Computed values

| compound | symmetry | system | theory | remark | result |
|---|---|---|---|---|---|
| amorphous InGaZnO4 quenched at 3 K/ps | - | O atom (bonded to 3 In and 1 Zn; 3.42 Å from the defect) at an O vacancy holding one H (charge +1; as H on metal; the missing O was bonded to 2 In and 1 Ga; nearest metals Ga at 1.9 Å, In at 2.0 Å, In at 2.4 Å, Ga at 3.3 Å and Zn at 3.4 Å) | HSE06 on r²SCAN geometries | such values missed their lab check; a learned potential made the glass | NQCC C_Q for ¹⁷O 2.79 MHz |
| wurtzite-type GaN with calcium substituted on 12.5% and silicon on 12.5% of the cation sites | - | stress-free, one quasi-random Ga36Ca6Si6N48 cell, single domain | PBEsol | the same calculation in r2SCAN+rVV10 missed its lab check | piezo coefficient d33 4.0 pm/V; piezo coefficient d31 -1.9 pm/V; piezo coefficient d15 -4.2 pm/V; d33,f with in-plane substrate clamping, along c 2.81 pm/V |
| In2O3 with an amorphous structure | - | In atom (bonded to 6 O; 3.91 Å from the defect) at interstitial H (charge -1; as a hydroxyl; nearest metals In at 2.7 Å, In at 2.8 Å, In at 2.9 Å, In at 3.0 Å and In at 3.1 Å) | LAK on r²SCAN geometries | such values missed their lab check, which had only other elements; a learned potential made the glass; it may ionize in a larger cell; metals trap two of the electrons, and in HSE06 such forms are almost never as stable as charge +1 | C_Q(¹¹⁵In) 126 MHz |
| Lu5NiPb3 | P63/mcm | r2SCAN structure | HSE06 | - | ρ₀λ product along a (constant mean free path approximation) 31.2 ×10⁻¹⁶ Ω m²; ρλ along the c axis at constant λ 16.3 ×10⁻¹⁶ Ω m²; resistivity times electron mean free path (same λ for all states, from the directional mean of the conductivity) 23.9 ×10⁻¹⁶ Ω m² |
| (111) face of bare platinum | - | ordered monolayer of the thiol C8H18S (R-SH → RS* + ½ H2, R = octyl) | rev-vdW-DF2 | this kind of calculation missed its lab check | coverage Γ of lowest E per molecule (tested at 3.75, 4.28 and 5) 3.75 molecules/nm² |
| wurtzite Al0.67Sc0.33N with Zn on 8.33% of the cation sites and Hf on 8.33% of the cation sites | - | stress-free, one quasi-random Al24Sc16Hf4Zn4N48 cell, single domain | LDA | the same calculation in r2SCAN+rVV10 missed its lab check; uncertain, as one strain is very soft | piezo coefficient d31 -70.6 pm/V; piezo coefficient d15 -1.8 pm/V |
| 0.25 ML O(fcc)/Ir(111)-(2×2) | - | N atom (bonded to N) of intact adsorbed N2, coverage 0.98 per nm² | r²SCAN+rVV10 | - | r(N-N) 1.11 Å; z − z(top heavy atom of the adsorbate-free surface) 1.9 Å |
| silicon (100) surface in the 2×1 reconstruction with one hydrogen atom bonded to each dimer atom | - | surface Si atom (bonded to H and 3 Si; 1.3 Å below the adsorbate-free surface's top heavy atom) beside reacted NF3 (split into FN (on Si) and 2 × F (on Si)), coverage 0.85 per nm² | HSE06 ΔSCF on r²SCAN+rVV10 geometries | other products may be lower | Si 2p3/2 core ionization energy (relative to the vacuum level of the surface with no adsorbate, calibrated using one experimental peak) 103.71 eV; Si 2p3/2 relative binding energy (substrate line set to zero) -0.20 eV |
| cubic Cu (copper) | Fm-3m, #225 | in tension along [110], other stresses relaxed | r²SCAN | - | Young's modulus E in the linear elastic regime 159 GPa |
| solid Mo(C9H15N2Si)2O2 (C9H15N2Si has SMILES Cc1cccc([N-][Si](C)(C)C)n1) | - | molecular crystal, space group P21/c, 4 formula units per primitive cell | PBE0-D4//rev-vdW-DF2 | the same calculation in rev-vdW-DF2 missed its lab check on differences between like compounds | static energy of sublimation ΔE_sub, phonons and molecular vibrations excluded 149.7 kJ/mol; sublimation enthalpy at 298 K, estimated as the static lattice energy magnitude minus 2RT 144.7 kJ/mol; D4 dispersion correction to the static sublimation energy 157.8 kJ/mol |
| SiH3(NEt2) adsorbed on bare Ge(100), with buckled dimers (p(2×2)) | - | coverage 0.78 per nm², intact | RPBE-D3//r²SCAN+rVV10 | the same calculation in r2SCAN+rVV10 missed its lab check | adsorption energy E_ads (negative = exothermic) -0.92 eV |
| SiCl2N(CH3)2(a) → SiClN(CH3)2(a) + Cl(a) on CoSi(100)-Co/Si | - | - | harmonic transition-state theory on r²SCAN+rVV10//rev-vdW-DF2 | the same calculation in rev-vdW-DF2 missed its lab check on barriers; the slab's lower magnetic state isn't used | log10 of the forward rate constant in s⁻¹ at 200 °C 7.2; log10 of the forward rate constant in s⁻¹ at 300 °C 8.2; log10 of the forward rate constant in s⁻¹ at 400 °C 8.9; log10 of the backward rate constant in site⁻¹ s⁻¹ at 300 °C and unit coverages 8.8 |
| non-crystalline SiCN hydrogenated to 39 at.% H (cell formula Si36N22C28H54) | - | reaction Si-C + HF → Si-F + H-C of one molecule with one Si-C bond, at one 1.87 Å bond picked for a low transition state, with the attacked Si bonded to 4 C, and the leaving C to 1 H and 3 Si at angles of 85°, 104° and 123° to the bond | PBE0-D3(BJ) on r²SCAN+rVV10 geometries | the glass is a bond-switching model | calculated HOMO–LUMO gap at Γ of the initial molecule-free cell 5.46 eV; calculated zone-center band gap of the supercell with the intact molecule next to the reaction site 5.60 eV; calculated gamma-point energy gap of the simulation cell at the TS geometry 5.35 eV; calculated HOMO–LUMO gap of the product cell at Γ 5.67 eV |
| amorphous ternary oxide containing indium and gallium in a mole ratio of 1 to 1 | - | O atom (bonded to 2 In and 1 Ga; 3.43 Å from the defect) at an O vacancy (charge +2; the missing O was bonded to 4 In; nearest metals In at 2.1 Å, In at 2.2 Å, In at 2.5 Å, In at 2.7 Å and Ga at 3.7 Å) | r²SCAN | not checked against measurements; a learned potential made the glass; without the cell's charged background, about 0.2 eV higher per unit of positive charge; with the core hole its sign may differ | initial-state chemical shift of the O 1s binding energy from its mean in the defect-free film -0.13 eV; defect-induced initial-state shift in the O 1s binding energy of the same atom 0.11 eV |
| trimethyl(pyrrolidino)silane adsorbed on β-Si3N4(0001) with 6.0 F and 6.0 NH per nm² | - | coverage 0.67 per nm², intact | r²SCAN+rVV10 | - | net charge of the adsorbed species by Bader partitioning 0.04 e; shift in the local vacuum level above the surface upon adsorption -0.06 eV |
| 3L-WS2 in the AbA-BcB-CbC configuration | - | sites lettered from the bottom, anions in capitals | r²SCAN+rVV10 | not checked against measurements | energy of the valence band top at the Gamma point measured from the vacuum level above -5.414 eV; projected weight of the highest-energy valence band state on layer 1 from the bottom 19 %; projected weight of the highest-energy valence band state on layer 2 from the bottom 59 %; projected weight of the highest-energy valence band state on layer 3 from the bottom 22 %; conduction band minimum at K relative to the top vacuum level -4.042 eV; layer-projected weight of the conduction band minimum (CBM) on layer 1 from the bottom 100 % |
| copper–mercury neutral-atom pair in isolation | - | lowest electronic state found, relative to the separate atoms | scalar-relativistic ωB97M-V | not checked against measurements | pair interaction energy at an interatomic distance of 1.4 Å 32.11 eV; pair interaction energy at an interatomic distance of 1.5 Å 20.47 eV; pair interaction energy at an interatomic distance of 1.6 Å 12.92 eV; pair interaction energy at an interatomic distance of 1.8 Å 4.834 eV; pair interaction energy at an interatomic distance of 2 Å 1.480 eV; pair interaction energy at an interatomic distance of 2.2 Å 0.163 eV |
| 4H-carborundum | - | Pd atom occupying a Si lattice site, on the hexagonal site of Si, net spin 0 μB at charge +2 and 1 μB at charge +1 | DD-r²SCAN + one-dimensional multiphonon theory with HSE06 coupling | other routes probably dominate; such values missed their lab check badly, and real capture can be far faster | hole capture cross section by direct multiphonon emission at 300 K for the defect in charge state +1 9.7e-21 cm² |
| EtCOOH adsorbed on bare NiSi(010), in the setting Pnma, whose b is the shortest axis | - | coverage 0.89 per nm², intact | rev-vdW-DF2 | not checked against measurements; the thin slab distorts; the surface is metastable, as it has a lower form; at best metastable, as a reacted form is lower in r2SCAN+rVV10; a bond of the surface opens | adsorption energy E_ads (negative = exothermic) -1.74 eV |
| gas-phase reaction HfCl4 + Si(CH3)(OSiH3)3 → Hf(CH3)Cl3 + SiCl(OSiH3)3 | - | second reactant: a molecular model of a methyl; surface modeled: a low-k organosilicate | transition-state theory with Eckart tunneling on r²SCAN-D4//ωB97X-D3(BJ) | not checked against measurements; another of the model's groups binds in the highest saddle, which may lie too low | base-10 logarithm of the limiting high-pressure rate constant k∞ in cm³ molecule⁻¹ s⁻¹ at 100 °C -36.0; base-10 logarithm of the limiting high-pressure rate constant k∞ in cm³ molecule⁻¹ s⁻¹ at 200 °C -31.8; base-10 logarithm of the limiting high-pressure rate constant k∞ in cm³ molecule⁻¹ s⁻¹ at 300 °C -29.0; base-10 logarithm of the limiting high-pressure rate constant k∞ in cm³ molecule⁻¹ s⁻¹ at 400 °C -27.0 |
| bare tungsten(110) | - | MoOCl4 adsorbed on a full inhibitor layer of acetic acid (bound by AcOH → C2H3O2* + ½ H2; 7.4 per nm²), 1.48 nm² cell | transition-state theory on r²SCAN+rVV10 | not checked against measurements; each molecule is taken to wait as the bound ion; the adsorbed precursor is ionized, so this holds only at about one per cell; with estimated vibrations | Arrhenius E_des for intact molecular desorption at 400 °C 2.11 eV; log10(ν_des / s⁻¹) for desorption of the intact molecule at 400 °C 16.6; log10 of the molecular desorption rate constant in s⁻¹ at 250 °C -3.8; log10 of the molecular desorption rate constant in s⁻¹ at 400 °C 0.8; log10 of the molecular desorption rate constant in s⁻¹ at 550 °C 3.6 |
| an isolated pair of neutral Rb and La atoms | - | lowest electronic state found | scalar-relativistic r²SCAN | - | highest occupied molecular orbital (HOMO) energy at r = 0.8 Å -2.97 eV; highest occupied molecular orbital (HOMO) energy at r = 0.9 Å -2.87 eV; highest occupied molecular orbital (HOMO) energy at r = 1 Å -2.88 eV; highest occupied molecular orbital (HOMO) energy at r = 1.1 Å -3.03 eV; highest occupied molecular orbital (HOMO) energy at r = 1.2 Å -3.18 eV; highest occupied molecular orbital (HOMO) energy at r = 1.3 Å -3.29 eV |
| Cu(OAc) crystal | - | chain structure, space group P21/m, 4 formula units per primitive cell | r²SCAN-D4//rev-vdW-DF2 | the same calculation in rev-vdW-DF2 missed its lab check on differences between like compounds; melting and decomposition are ignored; this method overstates metal-organics' vapor pressures, on average over tenfold; a free molecule has an imaginary mode | log10 vapour pressure (Pa) at 25 °C -10.9; log10 vapour pressure (Pa) at 150 °C -3.1; log10 vapour pressure (Pa) at 200 °C -1.2; log10 vapour pressure (Pa) at 250 °C 0.4; equilibrium sublimation temperature at p = 1 Torr 594 K |
| tetragonal Ti2N (dititanium nitride) | P42/mnm, #136 | one C atom captured by the Ti monovacancy, C next to 6 Ti and 1 N, including the vacancy's formation, C taken from CH4 with release of H2, removed Ti referred to the pure element | PBEsol on rescaled r²SCAN geometries | not checked against measurements | solution energy E_sol excluding zero-point energy 4.72 eV; solution energy including r2SCAN zero-point energy 4.18 eV |